DFT results

HSE06//r2SCAN+rVV10 gives Si0.5Ge0.5(100)-(2×1), with one H on each dimer atom, after adsorbing 4.9 HCl per nm² (1.23 nm² cell) (remark: a rebuilt layer, which a real surface needn't reach; one random arrangement of the alloy; r2SCAN+rVV10 missed its lab check on level shifts) an E$_{HOMO}$ of the slab's top half (vs. vacuum level) of -5.83 eV and a CBM of the slab's upper half vs. vacuum of -3.84 eV.